First-principles data

At the DFT (PBEsol) level, CaRuO3 in I4/mcm shows an electronic DOS in a window of about ±0.4 eV centered on the Fermi energy of 0.682 states/eV per atom, a near-EF spin polarization of -10.71 % and a maximum atom-resolved spin moment of 0.241 μB.
At the r2SCAN meta-GGA level, a neutral missing carbon atom (v_C) in In2CN in R-3m, rhombohedral (28 atoms per supercell) shows an electronic DOS in a window of about ±0.4 eV centered on the Fermi energy of 0.286 states/eV per atom.
According to rSCAN, a nanosheet of HfSnSe4 (hafnium tin selenide) has an electronic DOS in a window of about ±0.4 eV centered on the Fermi energy of 0.174 states/eV per atom.
At the LAK level, VSiGe in F222, orthorhombic shows an electronic DOS in a window of about ±0.4 eV centered on the Fermi energy of 0.489 states/eV per atom.